First-principles data

| compound | case | theory | remark | result |
|---|---|---|---|---|
| beta-silicon nitride | P–Ti defect pair (P<sub>Si</sub>–Ti<sub>Si</sub>), q = +1 | r2SCAN | such values missed their lab check | defect-induced change in the 1s binding energy of one nitrogen atom 1.0 Å from the center of the defect (initial-state model, relative to the perfect crystal) 0.94 eV; N 1s binding energy shift from the defect-free crystal in the initial-state approximation, for one atom 2.2 Å from the defect centre (lower value of 2 site types at this distance) 1.45 eV; initial-state N 1s core-level binding energy shift relative to the pristine crystal for an atom 2.2 Å from the defect center (higher value of 2 inequivalent site types at that distance) 1.53 eV; N 1s binding energy shift from the defect-free crystal in the initial-state approximation, for one atom 2.4 Å from the defect centre (lower value of 2 site types at this distance) 0.34 eV; initial-state N 1s core-level binding energy shift relative to the pristine crystal for an atom 2.4 Å from the defect center (higher value of 2 inequivalent site types at that distance) 0.48 eV; defect-induced change in the 2p binding energy of one silicon atom 2.7 Å from the center of the defect (initial-state model, relative to the perfect crystal) 0.70 eV |
| aluminum nitride (AlN) | Ga–vacancy defect pair (Ga<sub>Al</sub>–V<sub>N</sub>), q = +3 | r2SCAN | such values missed their lab check | mean N 1s BE shift vs. defect-free bulk in the initial-state approximation (2 atoms 2.3 Å from the defect centre, lower-valued of 2 groups at this distance) 1.97 eV; initial-state N 1s core-level binding energy shift relative to the pristine crystal for an atom 2.3 Å from the defect center (higher value of 2 inequivalent site types at that distance) 2.06 eV; initial-state N 1s core-level binding-energy shift relative to the perfect crystal, averaged over 2 atoms 3.3 Å from the defect center 1.77 eV; initial-state N 1s core-level binding-energy shift relative to the perfect crystal, averaged over 2 atoms 3.8 Å from the defect center 1.42 eV; defect-induced change in the 1s binding energy of one nitrogen atom 5.3 Å from the center of the defect (initial-state model, relative to the perfect crystal) 1.86 eV |